amorphous mixed oxide of indium, gallium and zinc in the atomic proportions 2:1:1, Ga atom (bonded to 4 O; 2.72 Å from the defect) at an O vacancy holding one H (charge +1; as H on metal; the missing O was bonded to 2 Ga and 1 Zn; nearest metals Ga at 1.8 Å, Zn at 1.9 Å, Ga at 2.6 Å, Ga at 2.7 Å and Ga at 3.7 Å) | HSE06 on r2SCAN geometries (remark: such values missed their lab check; a learned potential made the glass) | ⁷¹Ga quadrupolar coupling constant C_Q -17.2 MHz